DFT results

compound	space group	system	theory	density of states within about 0.2 eV of the Fermi level [states/eV per atom]
Cu3Pt	Pm-3m	(111) surface, 8.6 Å film	GGA-PBE	0.368